Computed values

## Cu3Ni [#166]
r2SCAN results
density of states within about 0.4 eV of the Fermi level: 0.654 states/eV per atom
shear modulus (Hill average): 60.60 GPa
Young's modulus (Hill average): 163.4 GPa
elastic constant C11: 287.3 GPa
elastic constant C12: 135.6 GPa
elastic constant C13: 116.9 GPa